crystal, system, functional, remark, result
Si-Si bond cleavage in Si(OH)F₂-SiH₃ (a cluster model of silicon) by HF in aqueous solution, "1 M etchant, 3 more waters treated explicitly, associative channel", LC-ωPBE-D3(BJ)/SMD//B3LYP-D4, this method missed its lab check, "ΔG‡(25 °C, largest rise from reactants or any earlier minimum) 115.3 kJ/mol; log10 of the Eyring rate constant per bond (s⁻¹) at 25 °C and 1 M etchant -7.4"
the aqueous cleavage of the Ge-H bond of GeH(GeH3)2-H (a cluster model of germanium) by HF2⁻ with NH4⁺, "3 further explicit waters, etchant at 1 mol/L, its parts already together, direct path with no adduct", ωB97M-V/SMD//B3LYP-D4, this method missed its lab check; ωB97M-V's barriers for Ge and SiGe are far above those from measured etch rates, "ΔG‡(25 °C, largest rise from reactants or any earlier minimum) 131.5 kJ/mol; log10(k_Eyring/s⁻¹) per bond at 25 °C with 1 mol/L pre-associated etchant -10.2"